methylated amorphous SiO2 (a model of SiOCH), with 2.8 Si-CH3 and 1.4 OH per nm², tricarbonyl(trimethylenemethane)ruthenium adsorbed on a full inhibitor layer of tris(dimethylamino)(methyl)silane (bound by SiMe(NMe2)3 + H* → SiC5H15N2* + C2H7N; 0.7 per nm²), 1.45 nm² cell, gas at 10 Pa | transition-state theory on optB88-vdW//r²SCAN+rVV10 (remark: not checked against measurements; one patch of a glass that a learned potential made; the slab may have a lower form; with estimated vibrations) | log10(θ) at adsorption-desorption equilibrium for the intact molecule, 250 °C, reactions ignored -7.0
B-tantalum pentoxide, Fe$_{i}$ center | r²SCAN with HSE06 band edges (remark: a lower state may be missing; such peaks were too low in GaN) | emission maximum assuming radiative hole capture by a center of charge +2 1.65 eV
the gas-phase reaction CoCp(CO) + Si(OH)2(OSiH3)2 → CoH(OSi(OH)(OSiH3)2)Cp(CO), second reactant: a molecular model of a geminal silanol; surface modeled: silica | ωB97M-V//ωB97X-D3(BJ) | ratio of the Eckart tunneling-corrected to the uncorrected rate constant at 100 °C (highest TS, singlet pathway) 3 | ratio of the Eckart tunneling-corrected to the uncorrected rate constant at 200 °C (highest TS, singlet pathway) 1.9 | ratio of the Eckart tunneling-corrected to the uncorrected rate constant at 300 °C (highest TS, singlet pathway) 1.5 | ratio of the Eckart tunneling-corrected to the uncorrected rate constant at 400 °C (highest TS, singlet pathway) 1.4
surface obtained from bare amorphous InGaZnO$_{4}$ by removing 12.0 O per nm² and filling the vacated sites with S, periodic surface cell, 1.16 nm² in area | r²SCAN+rVV10 (remark: a rebuilt layer, which a real surface needn't reach; one patch of a glass that a learned potential made; the slab may be too thin) | mean Bader charge before modification of surface In bonded to 1 S of the added atoms 1.95 e | mean net atomic charge (Bader) after modification, surface In with 1 added S neighbors 1.88 e | mean In–O back-bond length before modification, for back bonds that stay intact, surface In bonded to 1 of the added S 2.166 Å | average backbond length to O after the modification for surface In bound to 1 of the added S (intact backbonds only) 2.139 Å
the gas-phase reaction ZrCl3(OtBu) → ZrCl2(OtBu) + Cl | a collision-limit estimate on CCSD(T)//PBE0-D3(BJ) (remark: not checked against measurements) | upper limit of log10 k∞ (k∞ in s⁻¹) at 200 °C -35.9 | upper limit of log10 k∞ (k∞ in s⁻¹) at 300 °C -26.6 | upper limit of log10 k∞ (k∞ in s⁻¹) at 400 °C -20.1
YPt$_{2}$In (space group P6$_{3}$/mmc), crystal structure from r2SCAN | r²SCAN+SOC | ballistic conductance per unit area across the (0001) plane 0.393 ×10¹⁵ S/m² | ballistic conductance per unit area across the (10-10) plane 0.548 ×10¹⁵ S/m² | ballistic conductance per unit area across the (11-20) plane 0.546 ×10¹⁵ S/m² | ballistic conductance per unit area across the (10-11) plane 0.537 ×10¹⁵ S/m²
the gas-phase reaction W(NMe2)6 + H2O → W(NMe2)5(OH) + HNMe2 | ωB97M-V//PBE0-D3(BJ) (remark: not checked against measurements; the barrier from the reactants' complex may be much higher) | Δ‡H (one step, 298 K, from separated reactants) 194.0 kJ/mol | Δ‡G (one step, 298 K, 1 bar, from separated reactants) 243 kJ/mol | Δ‡G (one step, 500 K, 1 bar, from separated reactants) 275 kJ/mol | Δ‡G (one step, 700 K, 1 bar, from separated reactants) 307 kJ/mol
Ir (space group Fm-3m), Ir divacancy | PBEsol + transition-state theory with r²SCAN vibrations (remark: the same calculation in r2SCAN missed its lab check on diffusion in compounds, but not in pure metals) | log10 D$_{d}$ (D$_{d}$ in cm²/s, diffusivity of the defect itself, T = 300 °C) -17.1
the aqueous cleavage of the Sn-O bond of Sn(OH)3-OGa(OH)2(H2O) (a cluster model of an oxide of In, Ga, Zn or Sn, such as IGZO or ITO) by HCl, 3 further explicit waters, etchant at 1 mol/L, its parts already together, a path on which the metal first binds the new group | ωB97M-V/SMD//B3LYP-D4 (remark: this method missed its lab check; includes the metal's uptake of water; the metal may hold too few waters; forms with a further bridge, which can be much lower, were left out) | electronic complexation energy (reactant complex minus separated reactants) -157.5 kJ/mol | electronic energy of TS1 (Sn–Cl bond formation) relative to the isolated reactants -113.3 kJ/mol | ΔE$_{el}$(INT1, bond intact, new non-aqua ligand on the metal) vs. separated reactants -151.1 kJ/mol | electronic energy change from the isolated reactants to transition state 2 (2 transfers of hydrogen) -124.7 kJ/mol | electronic energy of IM2 (uncleaved, with a new non-water group attached to the metal) relative to the sum of the isolated reactant energies -178.4 kJ/mol | electronic energy of TS3 (Sn-O bond cleavage) relative to the separated reactants -125.5 kJ/mol
polar orthorhombic (Pca21) Hf0.5Zr0.5O2 with Ba on 6.25% of the cation sites and compensating vacancies on 3.12% of the O sites, stress-free, one quasi-random Hf15Zr15Ba2O62 cell | r²SCAN+rVV10 | unit-cell volume per cation site 34.15 Å³ | mean polar displacement of the anions from their fluorite sites 0.295 Å
polar orthorhombic (Pca21) HfO2 with Sr on 6.25% of the cation sites and compensating vacancies on 3.12% of the O sites, (111) film at 0% biaxial strain, one quasi-random Hf30Sr2O62 cell | r²SCAN+rVV10 | mean q$_{B}$(Sr) 1.59 e | mean q$_{B}$(Hf) 2.72 e | mean q$_{B}$(O) -1.37 e
HF adsorbate on a hydroxylated monoclinic HfO$_{2}$(-111) surface with terminal and bridging OH coverages of 2.3 and 2.3 per nm², respectively, 0.76 intact molecules per nm² | RPA+rSE@PBEsol//r²SCAN+rVV10 (remark: not checked against measurements; at best metastable, as a reacted form is lower in r2SCAN+rVV10) | adsorption energy, negative when adsorption is favourable -0.71 eV